Calculated properties

Q: What does LDA give for HfO₂ in the polar orthorhombic Pca2_1 structure with Y replacing 12.5% and Ti replacing 6.25% of the cations, charge-balanced by vacancies on 3.12% of the O sites (cell and ions relaxed to zero stress, single Hf₂₆Y₄Ti₂O₆₂ SQS cell) (remark: the polar phase is strongly distorted)?
A: The orientationally averaged static dielectric constant, clamped cell is 23.3, the static dielectric constant along the long a axis at fixed strain is 20.0, the static dielectric tensor component ε22 at constant strain is 24.4 and the static dielectric tensor component ε33 at fixed strain, with 3 along the polar axis c is 25.7.

Q: What does ωB97M-V//ωB97X-D3(BJ) give for the gas-phase dissociation Te(vinyl)2⁺ → Te(vinyl) + C2H3⁺ (remark: not checked against measurements)?
A: The D(0 K) is 3.41 eV.